Calculated properties

r2SCAN+rVV10 run on HfZn in Pm-3m finished: ΔEf = -0.24 eV per atom
HSE06+D3 run on SnUO in P4/nmm, #129 finished: ΔEf = -1.95 eV per atom
r²SCAN run on InY2Ge2 in Cmmm, #65 finished: ΔEf = -0.73 eV per atom
r2SCANh run on ZrAsSe in Immm, #71 finished: ΔEf = -1.31 eV per atom
HSE06+D3 run on kesterite-type ZnCu2SiTe4 finished: ΔEf = -0.23 eV per atom
r²SCAN run on Bi3AsTe6 in Pm, no spin finished: ΔEf = -0.18 eV per atom
r2SCAN+rVV10 run on Be2Sc in P6/mmm, #191, spin polarization neglected finished: ΔEf = -0.06 eV per atom
r²SCAN run on BiNbTi2 in P42/mmc, #131 finished: ΔEf = -0.11 eV per atom
r²SCAN run on OsSe2 in Pnnm, #58 finished: ΔEf = -0.26 eV per atom; vs measured: OsSe2 (Pa-3): formation enthalpy -28.7 kcal/mol, or -0.415 eV/atom (298 K)
r2SCAN+rVV10 run on cubic perovskite BaSiO3 finished: ΔEf = -2.83 eV per atom; vs measured: BaSiO3 (P212121): formation enthalpy -389.18 kcal/mol, or -3.3753 eV/atom (298 K)
r²SCAN run on SiPN3 in P21 finished: ΔEf = -0.81 eV per atom
r²SCAN run on SrCd in Pm-3m finished: ΔEf = -0.34 eV per atom